First-principles data

[DFT-r2SCAN] Si dangling bond (backed by two O and one Si) with added Br near the interface of SiO2 on Si(001) (model 2), a-SiO2 side of interface 1, d = 0.9 Å (remark: one site in one model; the defect moves or rebonds away from this site; the site was built around H, so may be tight; a lower structure may be missing; its depth differs with its charge; not checked against measurements): ΔE_pass (molecular Br2 reference, EF at Si midgap, negative if exothermic) = -1.45 eV, ΔE_pass (from HBr, 1/2 H2 released, EF at Si midgap, negative if exothermic) = -0.92 eV
[DFT-r2SCAN] complex of added bromine and a trivalent silicon center (back-bonded to three C) near the interface in SiO2-covered polar-face 4H-SiC, 0.8 Å inside 4H-SiC from interface 1, SiO2/4H-SiC on the (0001) Si face (remark: one site in one model; the site was built around H, so may be tight; a lower structure may be missing; its depth differs with its charge; not checked against measurements): passivation energy E_pass vs. Br2 molecules at EF = Ev + Eg/2 of 4H-SiC (exothermic if negative) = -0.77 eV, defect passivation reaction energy from HBr evolving 1/2 H2, exothermic negative, EF at midgap of 4H-SiC = -0.23 eV